Simulation summary

zinc-blende Ge<sub>0.5</sub>Si<sub>0.5</sub> (F-43m), point defect W<sub>Si</sub>, ordered structure, charge state -1, 1 unpaired electron by HSE06 (remark: from a small supercell, whose images affect the defect strongly; the force constants are rough) → W–Ge bond-stretching stiffness for each of the 4 Ge atoms closest to W 11.4 eV/Å²